{"formula": "CeHg₂I₈", "sg": "C2/m, #12", "xc": "r2SCAN+rVV10", "mean Bader basin volume (Ce) [Å³]": 20.5, "mean Bader basin volume (Hg) [Å³]": 27.5, "mean Bader basin volume (I) [Å³]": 47.7}
{"formula": "ZrMnAs₂", "sg": "P4/nmm, #129", "xc": "r2SCAN meta-GGA", "absorption of a small sphere in water (400 to 700 nm) [μm²/μm³]": 15, "absorption of a small sphere in water (700 to 1350 nm) [μm²/μm³]": 4.5}
{"formula": "UOAt", "sg": "P4/nmm", "xc": "r2SCAN+rVV10", "formation energy [eV per atom]": -2.36}
{"formula": "LiAgTe", "sg": "F4̄3m, #216", "xc": "HSE06 hybrid DFT", "calculated band gap [eV]": 1.62}
{"formula": "KHoP₄O₁₂", "sg": "C2/c, #15", "xc": "r2SCAN meta-GGA", "mean Bader basin volume (K) [Å³]": 20.5, "mean Bader basin volume (Ho) [Å³]": 12.5, "mean Bader basin volume (P) [Å³]": 2.8, "mean Bader basin volume (O) [Å³]": 15.7}
{"formula": "KLiPdF5", "sg": "C2/c", "xc": "r2SCAN meta-GGA", "mean Bader basin volume (K) [Å³]": 19.2, "mean Bader basin volume (Li) [Å³]": 3.3, "mean Bader basin volume (Pd) [Å³]": 12.2, "mean Bader basin volume (F) [Å³]": 16.2}
{"formula": "SrAu2In", "sg": "P63/mmc", "xc": "r2SCAN meta-GGA", "states at the Fermi level per eV per atom of its element (Sr 4d)": 0.35, "states at the Fermi level per eV per atom of its element (Au 5d)": 0.066, "states at the Fermi level per eV per atom of its element (In 5s)": 0.062, "states at the Fermi level per eV per atom of its element (In 5p)": 0.75}
{"formula": "Ti₅NbC₃", "sg": "C2/m, #12", "xc": "r2SCAN meta-GGA", "remark": "metallic, and in good metals electrons carry most of the heat", "bulk over shear modulus": 1.70, "longitudinal sound speed [km/s]": 8.42, "transverse sound speed [km/s]": 4.83, "mean sound speed [km/s]": 5.37, "Debye temperature [K]": 674, "minimum lattice thermal conductivity [W/(m K)]": 1.8}
{"formula": "Ba3In3Ga2", "sg": "P63/mmc", "xc": "r2SCAN meta-GGA", "elastic constant (C11) [GPa]": 63.0, "elastic constant (C12) [GPa]": 18.1, "elastic constant (C13) [GPa]": 23.8, "elastic constant (C33) [GPa]": 59.5, "elastic constant (C44) [GPa]": 17.9}
{"formula": "C₂₀H₁₄F₂N₂", "sg": "P2₁/c, #14", "xc": "r2SCAN+rVV10", "electrons per atom (filled shells, C 2p)": 2.7, "band centre from the valence band top (filled shells, C 2p) [eV]": -5.34, "electrons per atom (filled shells, H 1s)": 0.7, "band centre from the valence band top (filled shells, H 1s) [eV]": -6.31, "electrons per atom (filled shells, N 2p)": 3.5, "band centre from the valence band top (filled shells, N 2p) [eV]": -3.74}
{"formula": "Y₂Pd₃ZnGa₄", "sg": "P4̄m2, #115", "xc": "r2SCAN meta-GGA", "field gradient Vzz (Y) [×10²¹ V/m²]": 4.52, "field gradient's asymmetry (Y)": 0.10, "field gradient Vzz (Zn) [×10²¹ V/m²]": -0.69, "field gradient's asymmetry (Zn)": 0.00, "quadrupole coupling size (Zn) [MHz]": 2.05, "highest NQR line (Zn) [MHz]": 0.615}
{"formula": "RaPtCm₂O₅", "sg": "P4/mbm, #127", "xc": "r2SCAN meta-GGA", "calculated band gap with spin-orbit coupling [eV]": 2.64}
{"formula": "NiRuAs", "sg": "F4̄3m, #216", "xc": "r2SCAN meta-GGA", "wavelength (dip in reflectance) [nm]": 390, "reflectance (dip in reflectance) [%]": 39}
{"formula": "C12H12FeN10O2", "sg": "P21/c", "xc": "r2SCAN+rVV10", "hole mass (at 2° from a) [m_e]": 39}
{"formula": "Na₄MgTeO₆", "sg": "C2, #5", "xc": "r2SCAN meta-GGA", "mean Bader basin volume (Na) [Å³]": 7.8, "mean Bader basin volume (Mg) [Å³]": 4.8, "mean Bader basin volume (Te) [Å³]": 8.8, "mean Bader basin volume (O) [Å³]": 15.4}
{"formula": "Y₄PTeS₂", "sg": "P2/m, #10", "xc": "r2SCAN meta-GGA", "band centre from the Fermi level (filled shells, Te 5p) [eV]": -4.33, "electrons per atom (filled shells, S 3p)": 4.7, "band centre from the Fermi level (filled shells, S 3p) [eV]": -5.28}
{"formula": "CsK₂NpO₅", "sg": "Immm, #71", "xc": "r2SCAN shifted to the HSE06 gap with spin–orbit coupling", "refractive index at long wavelengths": 1.85, "electronic permittivity": 3.43, "refractive index at 589 nm": 1.91, "birefringence at long wavelengths": 0.025, "birefringence at 589 nm": 0.017, "Abbe number": 16}
{"formula": "Bi₈Se₃", "sg": "R3̄m, #166", "xc": "r2SCAN+rVV10", "absorption of a small sphere in water (400 to 700 nm) [μm²/μm³]": 7.6, "absorption of a small sphere in water (700 to 1350 nm) [μm²/μm³]": 3.2}
{"formula": "Au(SeO₃)Cl", "sg": "P1̄, #2", "xc": "r2SCAN+rVV10", "mean Bader basin volume (Au) [Å³]": 18.0, "mean Bader basin volume (Se) [Å³]": 15.5, "mean Bader basin volume (Cl) [Å³]": 30.4, "mean Bader basin volume (O) [Å³]": 13.5}
{"formula": "LaScCu₂As₄", "sg": "P4mm, #99", "xc": "r2SCAN meta-GGA", "formation energy [eV per atom]": -0.86}
{"formula": "Pd₅Se", "sg": "C2/m, #12", "xc": "r2SCAN meta-GGA", "bulk modulus [GPa]": 157}
{"formula": "IrAu₂Zn₈", "sg": "Immm, #71", "xc": "r2SCAN meta-GGA", "interband ε2 (0.5 eV)": 84, "interband ε2 (0.75 eV)": 54, "interband ε2 (1 eV)": 40, "interband ε2 (1.25 eV)": 31, "interband ε2 (1.5 eV)": 24, "interband ε2 (2 eV)": 16}
{"formula": "TiNi₃Al₂", "sg": "P3̄m1, #164", "xc": "r2SCAN meta-GGA", "bulk modulus [GPa]": 179}
{"formula": "WMnCo", "sg": "Imma, #74", "xc": "r2SCAN meta-GGA", "plasma frequency [eV]": 3.44, "rms Fermi velocity [×10⁵ m/s]": 3.14, "resistivity times mean free path [×10⁻¹⁶ Ω m²]": 14.0, "lowest plasma frequency [eV]": 3.36, "highest plasma frequency [eV]": 3.49, "resistivity times mean free path along best axis [×10⁻¹⁶ Ω m²]": 13.7}
{"formula": "YTaNbIr₂", "sg": "I4̄m2, #119", "xc": "r2SCAN meta-GGA", "elastic constant (C11) [GPa]": 265, "elastic constant (C12) [GPa]": 136, "elastic constant (C13) [GPa]": 136, "elastic constant (C33) [GPa]": 250, "elastic constant (C44) [GPa]": 55.8, "elastic constant (C66) [GPa]": 69.0}
{"formula": "SrCa₆Zn₂", "sg": "C2/m, #12", "xc": "r2SCAN meta-GGA", "formation energy [eV per atom]": -0.07}
{"formula": "CaEuAl₃O₇", "sg": "P2₁, #4", "xc": "r2SCAN meta-GGA", "nearest neighbours (Al–O) [Å]": 1.73, "nearest neighbours (Eu–O) [Å]": 2.34, "nearest neighbours (Ca–O) [Å]": 2.37}
{"formula": "TlZrTaO₆", "sg": "P4₂nm, #102", "xc": "r2SCAN meta-GGA", "electrons per atom (filled shells, Ta 5d)": 2.3, "band centre from the valence band top (filled shells, Ta 5d) [eV]": -3.75, "electrons per atom (filled shells, O 2p)": 4.9, "band centre from the valence band top (filled shells, O 2p) [eV]": -2.36}
{"formula": "Ta₂Ni₃Ga", "sg": "P6₃/mmc, #194", "xc": "r2SCAN meta-GGA", "states at the Fermi level per eV per atom of its element (Ta 5d)": 1.28, "states at the Fermi level per eV per atom of its element (Ni 3d)": 0.81, "states at the Fermi level per eV per atom of its element (Ga 4s)": 0.032, "states at the Fermi level per eV per atom of its element (Ga 4p)": 0.39}
{"formula": "Ni₄RhAl₅", "sg": "P4/mmm, #123", "xc": "r2SCAN meta-GGA", "plasma frequency [eV]": 5.78, "rms Fermi velocity [×10⁵ m/s]": 6.41, "resistivity times mean free path [×10⁻¹⁶ Ω m²]": 9.77, "lowest plasma frequency [eV]": 5.39, "highest plasma frequency [eV]": 5.96, "resistivity times mean free path along best axis [×10⁻¹⁶ Ω m²]": 9.35}
{"formula": "Dy6NiCl10", "sg": "P-1", "xc": "r2SCAN+rVV10", "field gradient Vzz (Ni) [×10²¹ V/m²]": -1.32, "field gradient's asymmetry (Ni)": 0.73, "quadrupole coupling size (Ni) [MHz]": 5.15, "highest NQR line (Ni) [MHz]": 2.80}
{"formula": "Mg₂SnTa₂O₈", "sg": "C2/c, #15", "xc": "r2SCAN meta-GGA", "calculated least direct gap slope with log volume [eV]": 5.57, "hydrostatic bulk modulus [GPa]": 119}